First-principles data

crystal  system  method  remark  relative enthalpy at 298 K (vs. separated reactants) [kJ mol⁻¹]
the reactant complex of the gas-phase ligand exchange Sn(C2H5)Cl3 + Zn(C2H5)2 → Sn(C2H5)2Cl2 + Zn(C2H5)Cl  singlet  PBE0-D3(BJ)//ωB97X-D3(BJ)  not checked against measurements  -23.2
the reactant complex of the gas-phase ligand exchange ScCp2Cl + SiH3N(CH3)2 → Sc(N(CH3)2)Cp2 + SiH3Cl  singlet  r2SCAN-D4//ωB97X-D3(BJ)  not checked against measurements  -54.0
encounter complex of RhCl(PF3) and HBr en route to the oxidative-addition product RhHBrCl(PF3) in the gas phase  S = 1  PBE0-D3(BJ)//ωB97X-D3(BJ)  not checked against measurements  -51.4
In(OH)F2···H2O precursor complex on the gas-phase protolysis pathway to In(OH)2F + HF  singlet spin state  PW6B95-D3(BJ)//ωB97X-D3(BJ)  not checked against measurements  -82.0
reactant complex of the gas-phase ligand exchange SiH(CH3)2(N(CH3)2) + Al(CH3)3 → Si(CH3)3(N(CH3)2) + AlH(CH3)2  singlet spin state  ωB97M-V//ωB97X-D3(BJ)  not checked against measurements  -100.6
product adduct in the gas-phase ligand-exchange reaction of MoH(O)2I with SiH4 to give MoH2(O)2 and SiH3I  singlet spin state  PW6B95-D3(BJ)//ωB97X-D3(BJ)  not checked against measurements  25.9
Pt(OH)Cl(CO)2···H2O precursor complex on the gas-phase protolysis pathway to Pt(OH)2(CO)2 + HCl  singlet spin state  r2SCAN-D4//ωB97X-D3(BJ)  not checked against measurements  -30.0
reactant complex of the gas-phase protolysis MoO2(acac)2 + CH3OH → MoO2(CH3O)(acac) + Hacac  singlet; Hacac: acetylacetone (enol), acac: acetylacetonate  PW6B95-D3(BJ)//ωB97X-D3(BJ)  not checked against measurements  -33.0
encounter complex of RhF6 and HN(CH3)2 in the gas-phase protolysis yielding Rh(N(CH3)2)F5 and HF  S = 3/2  r2SCAN-D4//ωB97X-D3(BJ)  not checked against measurements  -198.7
the reactant complex of the gas-phase abstraction W(CH3)6 + H → W(CH2)(CH3)5 + H2  doublet  ωB97M-V//ωB97X-D3(BJ)  not checked against measurements  1.1
product adduct in the gas-phase ligand-exchange reaction of Hf(CH3)F3 with Al(CH3)3 to give Hf(CH3)2F2 and Al(CH3)2F  singlet spin state  PBE0-D3(BJ)//ωB97X-D3(BJ)  not checked against measurements  -116.3
reactant complex of the gas-phase abstraction Mo(PhMe)2 + OH → Mo(cyclo[C(CH2)CHCHCHCHCH])(PhMe) + H2O  total electron spin 1/2  r2SCAN-D4//ωB97X-D3(BJ)  not checked against measurements  -109.1
product adduct in the gas-phase ligand-exchange reaction of SnCl2 with In(CH3)3 to give Sn(CH3)Cl and In(CH3)2Cl  singlet spin state  ωB97M-V//ωB97X-D3(BJ)  not checked against measurements  -131.6
ligand-transfer intermediate in the gas-phase reaction TaBr5 + TiCl4 → TaBr4Cl + TiBrCl3  spin multiplicity 1, containing both the breaking and the forming bonds  PW6B95-D3(BJ)//ωB97X-D3(BJ)  not checked against measurements  -50.9
complex between the products PtClF5 and HF of the gas-phase PtF6 + HCl protolysis  S = 1  ωB97M-V//ωB97X-D3(BJ)  not checked against measurements; strong spin-orbit coupling is left out  -123.7
reactant complex of the gas-phase abstraction Al(CH3CH(CH3)O)(CH3)2 + Br → Al(CH3CH(CH3)O)(CH2)(CH3) + HBr  total electron spin 1/2  PBE0-D3(BJ)//ωB97X-D3(BJ)  not checked against measurements  -134.7
pre-reactive complex for gas-phase ligand exchange between ZrH2Cl2 and SiH4 to form ZrH3Cl and SiH3Cl  singlet spin state  PW6B95-D3(BJ)//ωB97X-D3(BJ)  not checked against measurements  -45.6
product complex of the gas-phase reaction Ti(N(CH3)2)4 + Si(NH2)4 → Ti(N(CH3)2)3(NH2) + Si(NH2)3(N(CH3)2)  singlet; second reactant: a molecular model of an amino group; surface modeled: silicon nitride  PW6B95-D3(BJ)//ωB97X-D3(BJ)  not checked against measurements  -15.7
reactant complex (RC) for the insertion reaction SnCl2 + GeH2 → Sn(GeH2Cl)Cl in the gas phase  singlet spin state  ωB97M-V//ωB97X-D3(BJ)  not checked against measurements  -111.9
pre-reactive complex for gas-phase ligand exchange between Co(CH2CHCH2)(CO)3 and AlI3 to form CoI(CO)3 and Al(CH2CHCH2)I2  singlet spin state  r2SCAN-D4//ωB97X-D3(BJ)  not checked against measurements  -42.9
intermediate of the gas-phase protolysis Pt(MeCp)(CH3)2Cl + HCl → Pt(MeCp)(CH3)Cl2 + CH4  singlet electronic state, Pt still bonded to C and H newly bonded to C, no other reacting bonds present  ωB97M-V//ωB97X-D3(BJ)  not checked against measurements  120.3
ligand-transfer intermediate in the gas-phase reaction PtCl2(CO)2 + GeH4 → PtHCl(CO)2 + GeH3Cl  singlet spin state, its reacting bonds limited to the old platinum–chlorine and the new platinum–hydrogen  ωB97M-V//ωB97X-D3(BJ)  not checked against measurements  19.3
the reactant complex of the gas-phase protolysis Pt(CH3)(NH2)2Cp + NH3 → Pt(NH2)3Cp + CH4  singlet  PBE0-D3(BJ)//ωB97X-D3(BJ)  not checked against measurements  -44.8
the reactant complex of the gas-phase protolysis TaCl5 + PH3 → Ta(PH2)Cl4 + HCl  singlet  ωB97M-V//ωB97X-D3(BJ)  not checked against measurements  -59.4